- ZrNi3Ga2 (P6_3/mmc): r2SCAN meta-GGA reflectance (450 nm) 47 %, reflectance (550 nm) 48 %, reflectance (633 nm) 51 %, reflectance (650 nm) 51 %
- NaPd3Sn2 (P6mm): r2SCAN meta-GGA width of hyperbolic range 0.00 eV, mean interband ε2 from 800 to 2500 nm 27